DFT results

compound & space group & case & theory & calculated minimum vertical band gap [eV] \\
\hline
Sc$_{2}$GaN$_{3}$ & I4/mmm & (001) plane strained biaxially by +2% & ωB97X & 6.386 \\